Computed values

## Cs2K2Na3LiTe4 (Fmm2)
r²SCAN results
mean Li–neighbor distance (4 nearest neighbors): 3.007 angstrom

## Li2CdSiSe3Te (Cm)
HSE results
mean Li–neighbor distance (4 nearest neighbors): 2.581 angstrom